| formula | symmetry | case | method | Weiss constant from a fit to ordered spin states [K] |
|---|---|---|---|---|
| CoTa2O6 | C2/c | transition: Curie | r2SCAN+U fit to orders | 12 |